Simulation summary

Nb5C2N3 (R-3m) by SevenNet-l3i5 (machine-learned potential) -> VRH shear modulus G 108.7 GPa, polycrystalline Young's modulus (Hill) 287.9 GPa, elastic stiffness constant C11 408.9 GPa, elastic stiffness constant C12 189.7 GPa, elastic stiffness constant C13 215.1 GPa, elastic stiffness constant C33 393.4 GPa
InGaAlSb3 (P6_3mc) by DFT (PBEsol) -> VRH shear modulus G 24.23 GPa, polycrystalline Young's modulus (Hill) 62.22 GPa, elastic stiffness constant C11 82.70 GPa, elastic stiffness constant C12 34.96 GPa, elastic stiffness constant C13 24.46 GPa, elastic stiffness constant C33 98.78 GPa
GaAlB2N4 (R3m) by DFT (PBEsol) -> VRH shear modulus G 136.3 GPa, polycrystalline Young's modulus (Hill) 346.4 GPa, elastic stiffness constant C11 418.8 GPa, elastic stiffness constant C12 182.4 GPa, elastic stiffness constant C13 102.1 GPa
Zn2SeTe (P3m1) by DFT (PBEsol) -> VRH shear modulus G 25.16 GPa, polycrystalline Young's modulus (Hill) 65.66 GPa, elastic stiffness constant C11 91.23 GPa, elastic stiffness constant C12 41.64 GPa, elastic stiffness constant C13 32.38 GPa